First-principles data

PBEsol predicts that a CaLaCuTe3(010) slab (No. 11) (slab thickness = 6.4 Å) has a surface energy of 0.69 J/m².
r2SCAN gives a CaZnGe(11-20) slab (No. 194) (slab thickness = 6.4 Å) a surface energy of 1.21 J/m².
r²SCAN+rVV10 predicts that a Ta2Co(100) slab (No. 140) (slab thickness = 6.1 Å) has a surface energy of 3.49 J/m².
optPBE-vdW predicts that an Ir2Co(100) slab (No. 12) (slab thickness = 9.3 Å) (remark: doubtful: it includes the strain energy of another functional's geometry) has a surface energy of 2.87 J/m².
optB88-vdW predicts that an AgZnInSe3(010) slab (No. 8) (slab thickness = 8.3 Å) (remark: doubtful: it includes the strain energy of another functional's geometry) has a surface energy of 0.41 J/m².
PET-OMat-S (machine-learned potential) gives a RhPt2Ga2(10-10) slab (No. 164) (slab thickness = 10.7 Å) a surface energy of 1.78 J/m².
r2SCAN gives a TaAlSi(0001) slab (No. 153) (slab thickness = 13.5 Å) a surface energy of 2.11 J/m².
PBEsol predicts that a SrAu2SnS4(010) slab (No. 23) (slab thickness = 19.0 Å) has a surface energy of 0.34 J/m².